{"formula": "AgCsCl3", "sg": "I4/mmm", "case": "relaxed using the r2SCAN functional", "xc": "DFT (PBEsol)", "remark": "without dispersion, so weakly bound layers or chains may lie too far apart", "ρλ along the a axis at constant λ [×10⁻¹⁶ Ω m²]": 53.5, "product of bulk resistivity and electron mean free path for current along c, with constant mean free path [×10⁻¹⁶ Ω m²]": 135, "resistivity × mean free path (constant MFP, based on direction-averaged conductivity) [×10⁻¹⁶ Ω m²]": 67.0}
{"formula": "PbCdLi2", "sg": "F-43m", "case": "relaxed using the r2SCAN functional", "xc": "LAK", "remark": "the lattice has imaginary phonons at 295 K in one or more functionals", "ρλ at constant λ [×10⁻¹⁶ Ω m²]": 54.0}
{"formula": "Ni4YP2", "sg": "P42/mnm", "case": "relaxed using the r2SCAN functional", "xc": "HSE06 hybrid DFT", "ρλ along the a axis at constant λ [×10⁻¹⁶ Ω m²]": 13.9, "product of bulk resistivity and electron mean free path for current along c, with constant mean free path [×10⁻¹⁶ Ω m²]": 18.4, "resistivity × mean free path (constant MFP, based on direction-averaged conductivity) [×10⁻¹⁶ Ω m²]": 15.1}
{"formula": "Ni2CaGe2", "sg": "I4/mmm", "xc": "TASK", "remark": "not checked against measurements", "ρλ along the a axis at constant λ [×10⁻¹⁶ Ω m²]": 9.02, "product of bulk resistivity and electron mean free path for current along c, with constant mean free path [×10⁻¹⁶ Ω m²]": 12.3, "product of bulk resistivity and electron mean free path, averaged over current directions, with constant mean free path [×10⁻¹⁶ Ω m²]": 9.90}
{"formula": "BiPd", "sg": "P63/mmc", "xc": "HSE06 hybrid DFT", "remark": "not checked against measurements", "ρλ along the a axis at constant λ [×10⁻¹⁶ Ω m²]": 9.73, "product of bulk resistivity and electron mean free path for current along c, with constant mean free path [×10⁻¹⁶ Ω m²]": 12.0, "product of bulk resistivity and electron mean free path, averaged over current directions, with constant mean free path [×10⁻¹⁶ Ω m²]": 10.4}
{"formula": "GaRhLi2", "sg": "F-43m", "case": "relaxed using the r2SCAN functional", "xc": "r²SCAN + spin-orbit coupling", "ρλ at constant λ [×10⁻¹⁶ Ω m²]": 9.60}
{"formula": "ZrIrSi", "sg": "Pnma", "case": "r2SCAN structure, axes b < a < c", "xc": "LAK", "ρλ along the a axis at constant λ [×10⁻¹⁶ Ω m²]": 26.0, "b-axis ρ₀λ figure of merit in the constant-mean-free-path approximation [×10⁻¹⁶ Ω m²]": 17.2, "product of bulk resistivity and electron mean free path for current along c, with constant mean free path [×10⁻¹⁶ Ω m²]": 15.5, "resistivity × mean free path (constant MFP, based on direction-averaged conductivity) [×10⁻¹⁶ Ω m²]": 18.6}
{"formula": "Li2Pt", "sg": "P6/mmm", "xc": "LAK", "remark": "not checked against measurements; the lattice has imaginary phonons at 295 K in one or more functionals", "ρλ along the a axis at constant λ [×10⁻¹⁶ Ω m²]": 28.2, "product of bulk resistivity and electron mean free path for current along c, with constant mean free path [×10⁻¹⁶ Ω m²]": 6.60, "product of bulk resistivity and electron mean free path, averaged over current directions, with constant mean free path [×10⁻¹⁶ Ω m²]": 13.5}
{"formula": "CsCl-type MgPd", "sg": "Pm-3m", "case": "r2SCAN structure", "xc": "LAK", "remark": "the lattice has imaginary phonons at 295 K in one or more functionals", "ρλ at constant λ [×10⁻¹⁶ Ω m²]": 8.21}
{"formula": "Ru6Nb7B8", "sg": "P6/m", "case": "relaxed using the r2SCAN functional", "xc": "DFT (PBEsol)", "ρλ along the a axis at constant λ [×10⁻¹⁶ Ω m²]": 38.9, "product of bulk resistivity and electron mean free path for current along c, with constant mean free path [×10⁻¹⁶ Ω m²]": 12.0, "resistivity × mean free path (constant MFP, based on direction-averaged conductivity) [×10⁻¹⁶ Ω m²]": 22.3}
{"formula": "In2PdLa", "sg": "Cmcm", "case": "r2SCAN-relaxed structure, a < c < b", "xc": "HSE06 hybrid DFT", "ρλ along the a axis at constant λ [×10⁻¹⁶ Ω m²]": 18.7, "b-axis ρ₀λ figure of merit in the constant-mean-free-path approximation [×10⁻¹⁶ Ω m²]": 16.6, "product of bulk resistivity and electron mean free path for current along c, with constant mean free path [×10⁻¹⁶ Ω m²]": 18.1, "resistivity × mean free path (constant MFP, based on direction-averaged conductivity) [×10⁻¹⁶ Ω m²]": 17.8}
{"formula": "CdTi2C", "sg": "P63/mmc", "case": "relaxed using the r2SCAN functional", "xc": "r²SCAN + spin-orbit coupling", "ρλ along the a axis at constant λ [×10⁻¹⁶ Ω m²]": 10.4, "product of bulk resistivity and electron mean free path for current along c, with constant mean free path [×10⁻¹⁶ Ω m²]": 59.2, "resistivity × mean free path (constant MFP, based on direction-averaged conductivity) [×10⁻¹⁶ Ω m²]": 14.3}
{"formula": "RhTi2", "sg": "I4/mmm", "xc": "HSE06 hybrid DFT", "remark": "not checked against measurements", "ρλ along the a axis at constant λ [×10⁻¹⁶ Ω m²]": 13.1, "product of bulk resistivity and electron mean free path for current along c, with constant mean free path [×10⁻¹⁶ Ω m²]": 25.0, "product of bulk resistivity and electron mean free path, averaged over current directions, with constant mean free path [×10⁻¹⁶ Ω m²]": 15.6}
{"formula": "Sn2Ni2La", "sg": "P4/nmm", "case": "relaxed using the r2SCAN functional", "xc": "r2SCAN meta-GGA", "ρλ along the a axis at constant λ [×10⁻¹⁶ Ω m²]": 11.7, "product of bulk resistivity and electron mean free path for current along c, with constant mean free path [×10⁻¹⁶ Ω m²]": 17.9, "resistivity × mean free path (constant MFP, based on direction-averaged conductivity) [×10⁻¹⁶ Ω m²]": 13.2}
{"formula": "Os3Ca2B5", "sg": "C2", "case": "structure optimized with r2SCAN, axes chosen so that a > c > b", "xc": "r²SCAN + spin-orbit coupling", "resistivity × mean free path (constant MFP, based on direction-averaged conductivity) [×10⁻¹⁶ Ω m²]": 26.3}
{"formula": "cubic rhenium trioxide", "case": "relaxed using the r2SCAN functional", "xc": "HSE06 hybrid DFT", "ρλ at constant λ [×10⁻¹⁶ Ω m²]": 12.9}